AlN, nitrogen-hydrogen pair (Nᵢ–Hᵢ), charge -1, spin 1/2, about Cs symmetry, nucleus: Al with 4 N at 1.78 to 1.89 Å, 3.33 Å from the atom with the most spin | PBEsol on HSE06 geometries (remark: this charge is never the stable one; the isotropic part lacks core polarization) | isotropic ²⁷Al hyperfine coupling a: -2.89 MHz | axial ²⁷Al hyperfine coupling b (A∥ = a + 2b): 2.10 MHz
OH-covered amorphous SiO₂ (4.1 nm⁻²), etch step (*O)SiF3 + HF(g) + H2O(g) → *OH + H2O(g) + SiF4(g) (HF breaking the last Si-O back bond, with H2O as the proton's relay; once the site has reacted with 2 HF), initial first coordination shell of one Si: F at 1.56, 1.57, 1.57 Å and O at 1.60 Å, in-plane cell area 1.45 nm² | r²SCAN+rVV10 (remark: not checked against measurements; one patch of a glass that a learned potential made; one site of one small amorphous model; the surface is metastable, as it has a lower form) | co-adsorption energy of both molecules before reaction (negative if bound): -1.24 eV | reaction energy (from the separated reactants to the separated products): -0.21 eV | reaction energy (from the separated reactants to the adsorbed products, before desorption): -0.93 eV | desorption energy of both gaseous products: 0.71 eV
amorphous GaZnO_x (Ga/Zn = 1/1), O atom (bonded to 2 Ga and 1 Zn; 2.95 Å from the defect) at an O vacancy holding two H (charge +2; as one H on metal and a hydroxyl; the missing O was bonded to 2 Ga and 2 Zn; nearest metals Ga at 1.8 Å, Zn at 2.6 Å, Zn at 2.9 Å, Ga at 3.0 Å and Zn at 3.1 Å) | DFT-r2SCAN (remark: such values missed their lab check; a learned potential made the glass) | quadrupole coupling C_Q of ¹⁷O: 5.38 MHz | field-gradient asymmetry η: 0.65
isolated Xe⁰–Os⁰ atom pair, lowest-energy state found, zero impact parameter, as a function of c.m. collision energy | scalar-relativistic Hartree-Fock (remark: not checked against measurements; lacks spin-orbit coupling, which matters here) | distance of closest approach (at 1 eV): 2.826 Å | distance of closest approach (at 3 eV): 2.305 Å | distance of closest approach (at 10 eV): 1.919 Å | distance of closest approach (at 30 eV): 1.609 Å | distance of closest approach (at 100 eV): 1.296 Å